Simulation summary

Task: estimate the optB88-vdW on rev-vdW-DF2 geometries result for an ordered monolayer of the phosphonic acid C6H7O3P (R-PO(OH)2 → RPO3H* + H*, R = phenyl, H* on a surface anion) on α-Al₂O₃ (surface orientation (0001), no adsorbates) (5.11 × 10¹⁴ molecules/cm², 2 per cell) (remark: not checked against measurements; protons moved, so the layer isn't quite the equation's product; includes a rearrangement of the surface).
Answer: energy of reaction per attached molecule starting from the unfunctionalised substrate and the gas (negative if downhill) -4.03 eV

Task: estimate the optB88-vdW on rev-vdW-DF2 geometries result for an ordered monolayer of the carboxylic acid C7H5F9O2 (R-COOH → RCOO* + ½ H2, R = 1H,1H,2H,2H-perfluorohexyl) on unmodified copper (111) (3.04 × 10¹⁴ molecules/cm², 1 per cell) (remark: not checked against measurements).
Answer: energy of reaction per attached molecule starting from the unfunctionalised substrate and the gas (negative if downhill) -1.36 eV

Task: estimate the optB88-vdW on rev-vdW-DF2 geometries result for an ordered monolayer of the alkene C6H12 (Ge-H* + R-CH=CH2 → Ge-CH2CH2R*, R = butyl) on H–Ge(100)-2×1 (two H per dimer, one on each Ge) (3.13 × 10¹⁴ molecules/cm², 1 per cell) (remark: not checked against measurements).
Answer: energy of reaction per attached molecule starting from the unfunctionalised substrate and the gas (negative if downhill) -1.77 eV

Q: What does optB88-vdW on rev-vdW-DF2 geometries give for an ordered monolayer of the alcohol C12H26O (R-OH → RO* + H*, R = dodecyl, H* on a surface anion) on pristine (111) face of Cu₂O (4.84 × 10¹⁴ molecules/cm², 3 per cell) (remark: not checked against measurements; a non-stoichiometric surface may be more stable; not every molecule is bonded to the surface; protons moved, so the layer isn't quite the equation's product; includes a rearrangement of the surface)?
A: The energy of reaction per attached molecule starting from the unfunctionalised substrate and the gas (negative if downhill) is -2.42 eV.

Q: What does BEEF-vdW on rev-vdW-DF2 geometries give for an ordered monolayer of the phosphonic acid C4H11O3P (R-PO(OH)2 → RPO3* + H2, R = butyl) on pristine (100) face of TiN (3.74 × 10¹⁴ molecules/cm², 1 per cell) (remark: not checked against measurements)?
A: The energy of reaction per attached molecule starting from the unfunctionalised substrate and the gas (negative if downhill) is -2.53 eV and the bare-substrate work function is 3.15 eV.

Q: What does BEEF-vdW on rev-vdW-DF2 geometries give for an ordered monolayer of the aminosilane C14H16F17NSi (O-H* + R-SiMe2(NMe2) → O-SiMe2R* + HNMe2, R = 1H,1H,2H,2H-perfluorodecyl) on α-cristobalite SiO₂(101) (4.9 single silanols/nm²) (2.45 × 10¹⁴ molecules/cm², 2 per cell) (remark: not checked against measurements)?
A: The energy of reaction per attached molecule starting from the unfunctionalised substrate and the gas (negative if downhill) is -1.63 eV.

Task: estimate the r2SCAN+rVV10 on rev-vdW-DF2 geometries result for an ordered monolayer of the thiol C2H6S (R-SH → RS* + ½ H2, R = ethyl) on unmodified nickel (111) (5.5 × 10¹⁴ molecules/cm², 2 per cell) (remark: not checked against measurements).
Answer: energy of reaction per attached molecule starting from the unfunctionalised substrate and the gas (negative if downhill) -1.90 eV and bare-substrate work function 5.02 eV

Q: What does BEEF-vdW on rev-vdW-DF2 geometries give for an ordered monolayer of the phosphonic acid C8H19O3P (R-PO(OH)2 → RPO3H* + ½ H2, R = octyl) on unmodified iridium (111) (5.24 × 10¹⁴ molecules/cm², 1 per cell) (remark: not checked against measurements; a thicker slab probably binds a little more strongly)?
A: The energy of reaction per attached molecule starting from the unfunctionalised substrate and the gas (negative if downhill) is -1.08 eV.

Q: What does BEEF-vdW on rev-vdW-DF2 geometries give for an ordered monolayer of the amine C8H19N (R-NH2 → RNH2*, R = octyl) on unmodified cobalt (0001) (5.44 × 10¹⁴ molecules/cm², 2 per cell) (remark: not checked against measurements)?
A: The energy of reaction per attached molecule starting from the unfunctionalised substrate and the gas (negative if downhill) is -0.77 eV and the bare-substrate work function is 5.14 eV.

Q: What does optB88-vdW on rev-vdW-DF2 geometries give for an ordered monolayer of the carboxylic acid C11H5F17O2 (R-COOH → RCOO* + ½ H2, R = 1H,1H,2H,2H-perfluorodecyl) on unmodified tungsten (110) (3.54 × 10¹⁴ molecules/cm², 1 per cell) (remark: not checked against measurements; a carboxylate has bent over, and binds through its carbon too)?
A: The energy of reaction per attached molecule starting from the unfunctionalised substrate and the gas (negative if downhill) is -3.26 eV.

Q: What does rev-vdW-DF2 give for an ordered monolayer of the phosphonic acid C10H6F17O3P (R-PO(OH)2 → RPO3H* + ½ H2, R = 1H,1H,2H,2H-perfluorodecyl) on bare Mo(110) (2.86 molecules per nm², 1 per cell) (remark: not checked against measurements)?
A: The energy of reaction per attached molecule starting from the unfunctionalised substrate and the gas (negative if downhill) is -3.36 eV, the area-normalized reaction energy with respect to the uncoated substrate and the vapor (negative values favorable) is -9.6 eV/nm² and the bare-substrate work function is 4.85 eV.

Task: estimate the rev-vdW-DF2 result for an ordered monolayer of the carboxylic acid C13H10O2 (R-COOH → RCOO* + H*, R = biphenyl-4-yl, H* on a surface anion) on bare m-WO₃(001) surface (1.84 × 10¹⁴ molecules/cm², 1 per cell) (remark: not checked against measurements; protons moved, so the layer isn't quite the equation's product).
Answer: energy of reaction per attached molecule starting from the unfunctionalised substrate and the gas (negative if downhill) -1.65 eV and area-normalized reaction energy with respect to the uncoated substrate and the vapor (negative values favorable) -3.0 eV/nm²

Q: What does BEEF-vdW on rev-vdW-DF2 geometries give for an ordered monolayer of the carboxylic acid C11H5F17O2 (R-COOH → RCOO* + H*, R = 1H,1H,2H,2H-perfluorodecyl, H* on a surface anion) on bare monoclinic ZrO2(-111) (3.38 molecules per nm², 3 per cell) (remark: not checked against measurements)?
A: The energy of reaction per attached molecule starting from the unfunctionalised substrate and the gas (negative if downhill) is -2.58 eV.

Task: estimate the r2SCAN+rVV10 on rev-vdW-DF2 geometries result for an ordered monolayer of the phosphonic acid C18H39O3P (R-PO(OH)2 → RPO3H* + ½ H2, R = octadecyl) on unmodified silver (111) (3.97 × 10¹⁴ molecules/cm², 2 per cell) (remark: not checked against measurements).
Answer: energy of reaction per attached molecule starting from the unfunctionalised substrate and the gas (negative if downhill) -2.85 eV and bare-substrate work function 4.55 eV

Task: estimate the r2SCAN+rVV10 on rev-vdW-DF2 geometries result for an ordered monolayer of the thiol C2H6S (R-SH → RS* + ½ H2, R = ethyl) on bare Ta(110) (4.35 molecules per nm², 1 per cell) (remark: not checked against measurements).
Answer: energy of reaction per attached molecule starting from the unfunctionalised substrate and the gas (negative if downhill) -3.16 eV and bare-substrate work function 5.01 eV

Q: What does BEEF-vdW on rev-vdW-DF2 geometries give for an ordered monolayer of the carboxylic acid C19H38O2 (R-COOH → RCOO* + ½ H2, R = octadecyl) on unmodified gold (111) (5.49 × 10¹⁴ molecules/cm², 2 per cell) (remark: not checked against measurements; without the herringbone reconstruction)?
A: The energy of reaction per attached molecule starting from the unfunctionalised substrate and the gas (negative if downhill) is -0.24 eV and the bare-substrate work function is 5.37 eV.

Q: What does optB88-vdW on rev-vdW-DF2 geometries give for an ordered monolayer of the phosphonic acid C11H25O4P (R-PO(OH)2 → RPO3H* + H*, R = 11-hydroxyundecyl, H* on a surface anion) on clean TiO₂ anatase (101) (5.17 × 10¹⁴ molecules/cm², 2 per cell) (remark: not checked against measurements; protons moved, so the layer isn't quite the equation's product)?
A: The energy of reaction per attached molecule starting from the unfunctionalised substrate and the gas (negative if downhill) is -3.41 eV.

Task: estimate the BEEF-vdW on rev-vdW-DF2 geometries result for an ordered monolayer of the phosphonic acid C8H19O3P (R-PO(OH)2 → RPO3* + H2, R = octyl) on bare Ru(0001) (3.17 molecules per nm², 1 per cell) (remark: not checked against measurements).
Answer: energy of reaction per attached molecule starting from the unfunctionalised substrate and the gas (negative if downhill) -1.89 eV and bare-substrate work function 5.23 eV

Task: estimate the rev-vdW-DF2 result for an ordered monolayer of the amine C10H6F17N (R-NH2 → RNH2*, R = 1H,1H,2H,2H-perfluorodecyl) on bare monoclinic HfO2(001) (1.9 molecules per nm², 1 per cell) (remark: not checked against measurements).
Answer: energy of reaction per attached molecule starting from the unfunctionalised substrate and the gas (negative if downhill) -2.17 eV and area-normalized reaction energy with respect to the uncoated substrate and the vapor (negative values favorable) -4.1 eV/nm²

Q: What does optB88-vdW on rev-vdW-DF2 geometries give for an ordered monolayer of the thiol C8H18S (R-SH → RS* + H*, R = octyl, H* on a surface anion) on pristine (10-10) face of GaN (3.04 × 10¹⁴ molecules/cm², 1 per cell) (remark: not checked against measurements)?
A: The energy of reaction per attached molecule starting from the unfunctionalised substrate and the gas (negative if downhill) is -3.68 eV.

Q: What does BEEF-vdW on rev-vdW-DF2 geometries give for an ordered monolayer of the thiol C4H10S (R-SH → RS* + H*, R = butyl, H* on a surface anion) on bare rutile SnO2(110) (3.11 × 10¹⁴ molecules/cm², 2 per cell) (remark: not checked against measurements; sensitive to the slab's thickness)?
A: The energy of reaction per attached molecule starting from the unfunctionalised substrate and the gas (negative if downhill) is -1.67 eV.